According to r2SCAN+rVV10, a Si atom (in SiH2; bonded to 2 H, and to 2 O of the surface) of the adsorbed product of the step SiH3* → SiH2* + H* (earlier: SiH3(NiPr2) dissociates at its bond to NiPr2) on pristine (101) facet of anatase TiO2 (coverage 0.86 × 10¹⁴ cm⁻²) (remark: the product may have lower forms) has a shortest Si–H bond length of 1.47 Å, a Si-H bond length (max) of 1.50 Å, a shortest Si(adsorbate)–O(surface) bond length of 1.64 Å, a maximum bond length r_max(Si–O_surf) of 1.65 Å and a Δz above the uppermost heavy atom of the adsorbate-free surface of 0.9 Å.